Calculated properties

DFT-PBEsol run on diindium trioxide [C2/m], (001)-oriented surface, 6.6-Å-thick slab finished: γ_surf = 0.82 J/m^2
DFT-PBEsol run on ordered AlP0.2As0.6Sb0.2 [R3m], (11-20)-oriented surface, 4.0-Å-thick slab finished: γ_surf = 0.62 J/m^2
r2SCAN+rVV10 run on orthorhombic Ag3Sn, (100)-oriented surface, 7.2-Å-thick slab (remark: doubtful: it includes the strain energy of another functional's geometry) finished: γ_surf = 0.94 J/m^2
RPBE run on hafnium(III) nitride [P63/mmc], (10-10)-oriented surface, 5.4-Å-thick slab (remark: doubtful: it includes the strain energy of another functional's geometry) finished: γ_surf = 2.01 J/m^2
PET-OMat-S (machine-learned potential) run on FeCo4 [C2/m], (100)-oriented surface, 7.1-Å-thick slab finished: γ_surf = 2.53 J/m^2
DFT-PBE run on Pb3S2Se [P-3m1], (10-10)-oriented surface, 14.6-Å-thick slab (remark: doubtful: it includes the strain energy of another functional's geometry) finished: γ_surf = 0.33 J/m^2
PBE+D3 run on tripotassium phosphide [P63/mmc], (0001)-oriented surface, 10.1-Å-thick slab (remark: doubtful: it includes the strain energy of another functional's geometry) finished: γ_surf = 0.32 J/m^2
WC run on magnesium monoxide, (001)-oriented surface, 4.2-Å-thick slab (remark: doubtful: it includes the strain energy of another functional's geometry) finished: γ_surf = 0.96 J/m^2; vs lab value: surface energy 1.15 J/m² ((001) face, extrapolated to 0 K)